First-principles data

[r2SCAN] Lu3ScBi4 (space group Pm-3m): magnetic moment = 0.00 μB/atom
[a fit to the RPA's screening (on r2SCAN's bands)] CaGa2Se2Br2 (space group P3m1): inverse range of the screening = 1.17 Å⁻¹
[r2SCAN] Na2BeZnP2 (space group Ibam): static dielectric constant = 13.7
[r2SCAN+rVV10] Li3Pa7P6S10 (space group P1): magnetic moment = 0.00 μB/atom
[r2SCAN] Ba2UO2I2F4 (space group I4/mmm): volume = 23.4 Å³/atom
[HSE06+D3] CdAs2 (cadmium diarsenide) (space group Pna21): calculated least direct gap = 1.75 eV, density = 5.53 g/cm³ [observed: CdAs2 (tetragonal, I4122): density 5.64 g/cm³]
[r2SCAN] Fe4ZnB4 (space group Immm): bulk modulus = 219 GPa
[r2SCAN+D4] LuBiS3 (space group R3c): magnetic moment = 0.00 μB/atom